Simulation summary

The (01-18) surface of CuPt-ordered GaAs0.5P0.5 was studied in r²SCAN, where its surface energy per unit area equals 0.80 J/m^2.

Within r²SCAN, the (10-17) surface of Na4F in R-3m, rhombohedral is found to have a surface energy per unit area of 0.23 J/m^2.

Within r²SCAN, the (0001) surface of Al5CN4 in R3m is found to have a surface energy per unit area of 2.12 J/m^2.

The (010) surface of Y2CrO5 in Pnma, orthorhombic was studied in r²SCAN, where its surface energy per unit area equals 1.11 J/m^2.

The (111) surface of Al2Si2O7 in C2/m, monoclinic was studied in r²SCAN (remark: perhaps lowered by a distortion), where its surface energy per unit area equals 0.71 J/m^2.

Within r2SCAN+rVV10, the (311) surface of spinel CoRh2S4 is found to have a surface energy per unit area of 1.33 J/m^2.

The (100) surface of KNa2Pb3Mg3In3Se12 in I222, orthorhombic was studied in r²SCAN, where its surface energy per unit area equals 0.24 J/m^2.

Within r²SCAN, the (11-22) surface of Be10O7N2 in P3m1, trigonal is found to have a surface energy per unit area of 2.15 J/m^2.

Within r²SCAN, the (113) surface of ordered Mg0.5Zn0.5S in P-4m2, tetragonal is found to have a surface energy per unit area of 0.78 J/m^2.

The (21-3) surface of Rb2SnTe4 in P2_1/c, monoclinic was studied in r2SCAN+rVV10 (remark: perhaps lowered by a distortion), where its surface energy per unit area equals 0.24 J/m^2.

Within r²SCAN, the (111) surface of HfNb2O7 in C2/c, monoclinic is found to have a surface energy per unit area of 1.01 J/m^2.

The (210) surface of pyrite-type iridium(IV) oxide was studied in r²SCAN, where its surface energy per unit area equals 2.21 J/m^2.

Within r2SCAN+rVV10, the (010) surface of LiIn3GaP3TeS in Imm2, orthorhombic is found to have a surface energy per unit area of 0.75 J/m^2.

The (10-12) surface of BaAu2 in P6/mmm, hexagonal was studied in r2SCAN+rVV10, where its surface energy per unit area equals 0.83 J/m^2.

Within r²SCAN, the (0001) surface of CsKSb in R-3m is found to have a surface energy per unit area of 0.19 J/m^2.

Within r²SCAN, the (001) surface of CuAg2Ge2Si3P6 in I-42m, tetragonal (remark: may be polar) is found to have a surface energy per unit area of 1.02 J/m^2.